{"compound": "tetragonal RbNaS(100) surface", "space_group": "P4/nmm", "system": "4.7 Å thick layer", "method": "SCAN", "calculated Eg (direct) [eV]": 1.909}